scalar-relativistic r2SCAN gives a single gas-phase pair of neutral Mn and Ge atoms (lowest state identified, atoms colliding head-on, vs. initial relative kinetic energy) (remark: not checked against measurements) a classical turning point at 1 eV of 1.758 angstrom, a classical turning point at 3 eV of 1.663 angstrom, a classical turning point at 10 eV of 1.481 angstrom, a classical turning point at 30 eV of 1.256 angstrom, a classical turning point at 100 eV of 0.997 angstrom and a classical turning point at 300 eV of 0.767 angstrom. LAK on r2SCAN geometries gives an O atom (bonded to 4 Zn; 3.16 Å from the defect) at an O vacancy holding one H (charge -1; as H on metal; the missing O was bonded to 1 In and 3 Zn; nearest metals In at 1.4 Å, Zn at 1.8 Å, Zn at 2.1 Å, Zn at 2.7 Å and Zn at 3.3 Å) in amorphous oxide of In and Zn in the atomic ratio 1:3 (remark: such values missed their lab check; a learned potential made the glass; it may ionize in a larger cell; metals trap two of the electrons, and in HSE06 such forms are almost never as stable as charge +1) a ¹⁷O QCC (C_Q) of 1.65 MHz.